Computed values

[r2SCAN] ZnNi2Y3 (P4/mmm, no. 123): magnitude of the Zn quadrupole coupling constant = 2.21 MHz, position of the highest-frequency peak in the zinc NQR spectrum = 0.664 MHz
[r2SCAN+U] clinopyroxene CrLiGe2O6 (P21/c, no. 14): magnitude of the Cr quadrupole coupling constant = 5.36 MHz, position of the highest-frequency peak in the chromium NQR spectrum = 2.79 MHz